{"formula": "α-cristobalite SiO2(101) with 4.9 single silanols per nm²", "case": "etch step (*O)SiF2(CH3) + HF(g) → *OH + SiF3(CH3)(g) (HF breaking the last Si-O back bond), 1.63 nm² cell", "xc": "RPBE//r²SCAN+rVV10", "remark": "r2SCAN+rVV10 missed its lab check on barriers", "intrinsic activation barrier (referenced to the adsorbed reactants) [eV]": 1.30, "ΔE_TS vs. isolated reactants [eV]": 1.02, "reverse barrier height measured from the adsorbed product state [eV]": 1.30}
{"formula": "clean adatom-covered Si(111)-(2×2) surface", "case": "reaction GeH3SiH3(g) → GeH2SiH3* + H* (dissociative adsorption; GeH2SiH3 goes to the Si adatom and H to the Si rest atom) at an adatom and the nearest rest atom (bare Si and bare Si), 1.54 nm² supercell", "xc": "HSE06-D3(BJ)//r²SCAN+rVV10", "remark": "r2SCAN+rVV10 missed its lab check on barriers", "transition-state energy relative to the adsorbed state [eV]": 0.41, "energy of the transition state above the separated reactants [eV]": -0.13, "activation energy for the back reaction [eV]": 2.24, "overall activation energy, largest rise from any state to a later one [eV]": 0.41}
{"formula": "GaN(0001) with three quarters of the topmost Ga atoms bearing OH and the remaining quarter bearing H2O", "case": "reaction O-H* + Ti(NMe2)4 → O-Ti(NMe2)3* + HNMe2 (first ligand exchange), 1.05 nm² supercell", "xc": "HSE06-D3(BJ)//r²SCAN+rVV10", "remark": "r2SCAN+rVV10 missed its lab check on barriers; a higher saddle may lie on the way; other bonds change too; the polar slab has an unscreened field; the saddle covers only a later part of the step; the saddle may be that of another motion", "activation barrier from the start of the path [eV]": 0.05, "energy of the transition state above the separated reactants [eV]": -0.97}
{"formula": "amorphous HfO2 surface with an OH density of 6.7 nm⁻²", "case": "reaction O-H* + TaCl5 → O-TaCl4* + HCl (first ligand exchange), 1.19 nm² supercell", "xc": "HSE06-D3(BJ)//r²SCAN+rVV10", "remark": "r2SCAN+rVV10 missed its lab check on barriers; a higher saddle may lie on the way; one patch of a glass that a learned potential made; the saddle covers only a later part of the step; the saddle may be that of another motion", "activation barrier, largest rise from a minimum to a saddle [eV]": 0.61, "energy of the transition state above the separated reactants [eV]": -2.10, "max(E_j − E_i) over all states i and later states j of the reaction path, including the desorbed state [eV]": 0.61}
{"formula": "Ge(100)-(2×1):H, one H per surface dimer atom", "case": "reaction Ge-H* + SiH2(NEt2)2 → Ge-SiH2(NEt2)* + HNEt2 (ligand exchange on a hydrogen-ended surface), 1.28 nm² supercell", "xc": "ωB97M-V//r²SCAN+rVV10", "remark": "not checked against measurements; a lower path may exist", "transition-state energy relative to the adsorbed state [eV]": 0.76, "energy of the transition state above the separated reactants [eV]": 0.00, "activation energy of the reverse reaction starting from the adsorbed products [eV]": 0.40, "max(E_j − E_i) over all states i and later states j of the reaction path, including the desorbed state [eV]": 0.76}
{"formula": "fluorinated α-Al2O3(0001) with 15.3×10¹⁴ F/cm²", "case": "ligand transfer F* + SiFCl3 → Cl* + SiF2Cl2, which hands Cl to a top Al atom (originally bonded to 3 O and 3 F), 1.37 nm² supercell", "xc": "ωB97M-V//r²SCAN+rVV10", "remark": "r2SCAN+rVV10 missed its lab check on barriers; a surface atom is also pulled from its site", "ΔE‡ relative to the adsorbed state [eV]": 3.11, "ΔE_TS (relative to the separated reactants) [eV]": 2.79, "E_a,rev (from the adsorbed products) [eV]": 1.05, "largest cumulative energy rise from any state to a later one on the reaction and desorption pathway [eV]": 3.11}
{"formula": "F/NH-terminated β-Si3N4(0001) (6.0 F/nm², 6.0 NH/nm²)", "case": "etch step (*N)2SiF2 + H2O(g) → (*N)SiF2(OH) + *NH (H2O breaking the Si-N back bond; once the site has reacted with 1 HF; the site also has a dative bond to *NH2), cell area 1.50 nm²", "xc": "HSE06-D3(BJ)//r²SCAN+rVV10 with a CCSD(T) cluster correction", "remark": "r2SCAN+rVV10 missed its lab check on barriers; a higher saddle may lie on the way; a lower path may exist", "intrinsic activation barrier (referenced to the adsorbed reactants) [eV]": 1.25, "ΔE_TS vs. isolated reactants [eV]": 0.88}
{"formula": "otherwise saturated H/Si(001)-(2×1) surface", "case": "reaction F* + H* → HF(g) (recombinative desorption) at facing atoms of two dimer rows (Ge-F and Ge-H), cell area 2.36 nm²", "xc": "rev-vdW-DF2//r²SCAN+rVV10", "remark": "r2SCAN+rVV10 missed its lab check on barriers; a state with two lone dangling bonds may have a lower, spin-polarized form", "energy barrier [eV]": 1.80, "E_a,rev (from adsorbed products) [eV]": 0.18, "overall barrier E_b (biggest climb from any state to a downstream state, up to and including desorption) [eV]": 2.02}
{"formula": "hydroxylated wurtzite ZnO(0001), with 5.6 bridging OH per nm²", "case": "reaction O-In(NMe2)2* + H2O → O-In(NMe2)(OH)* + HNMe2 (co-reactant's ligand exchange; following O-H* + In(NMe2)3 → O-In(NMe2)2* + HNMe2; the grafted In is bonded to one O and one OH of the surface), 1.08 nm² cell", "xc": "HSE06-D3(BJ)//r²SCAN+rVV10", "remark": "r2SCAN+rVV10 missed its lab check on barriers; a barrierless path may exist; the polar slab has an unscreened field; the reference surface relaxed to a lower form", "activation barrier, largest rise from a minimum to a saddle [eV]": 0.18, "energy of the transition state above the separated reactants [eV]": -0.98, "reverse activation barrier with an intermediate as starting state [eV]": 0.25, "max(E_j − E_i) over all states i and later states j of the reaction path, including the desorbed state [eV]": 1.51}